TASK gives the oxygen vacancy (V_O) close to the interface of ZnO(11-20) with amorphous Al₂O₃ (0.5 Å from interface 1 on the amorphous Al₂O₃ side) (remark: one site in one model; shallow levels aren't counted; a lower structure may be missing) a stable charge across the gap of ZnO of 2 e.